Simulation summary

Crystal  Symmetry  System  Functional  Remark  Result
Ca3Cu8Ga3  No. 2  Sc_Ca defect (15-fold site), 1 in 6  DFT-r2SCAN  -  DOS within ~0.4 eV of EF 0.414 states/eV per atom
IrSiSr  No. 129  neutral H_i defect, 24-atom cell  HISS  -  DOS within ~0.4 eV of EF 0.351 states/eV per atom
B4C3Fe4Y3  No. 139  -  DFT-r2SCAN  -  DOS within ~0.4 eV of EF 0.454 states/eV per atom; spin polarisation near the Fermi level -43.13 %; maximum local spin moment 2.084 μB
A15 Nb3Pb  No. 223  -  DFT-PBEsol  -  DOS within ~0.4 eV of EF 1.165 states/eV per atom
C2Ge7Sn  No. 119  -  DFT-PBEsol  -  DOS within ~0.4 eV of EF 0.269 states/eV per atom
Mo2W2PdPt7  Pmm2  -  DFT (LDA)  -  DOS within ~0.4 eV of EF 0.569 states/eV per atom
HfSe2Te4Zr2  No. 1  I_Te defect (site 1 of 4), 1 in 16  DFT-r2SCAN  -  DOS within ~0.4 eV of EF 0.271 states/eV per atom
S2Ta  -  N_S defect in a sheet, 7.14% N  DFT-HSE06  doubtful: the average over energy may be far from the value at the Fermi level itself, and can even change the other way  DOS within ~0.4 eV of EF 0.082 states/eV per atom
Mo2Ti  No. 227  Mn_Mo defect, 1 in 16  HSEsol  -  DOS within ~0.4 eV of EF 0.429 states/eV per atom
Hf2SSe7Ta2  No. 156  neutral V_Se defect (site 4 of 7), 36-atom cell  rVV10  doubtful: the cell's symmetry or starting geometry may have kept it from a lower structure  DOS within ~0.4 eV of EF 0.523 states/eV per atom
Ge3Nb4W  No. 15  neutral V_Ge defect (next to 2 Ge and 8 Nb), 32-atom cell  DFT-PBEsol  doubtful: the average over energy may be far from the value at the Fermi level itself, and can even change the other way  DOS within ~0.4 eV of EF 0.550 states/eV per atom
Te2Zr  No. 186  -  TM  -  DOS within ~0.4 eV of EF 0.328 states/eV per atom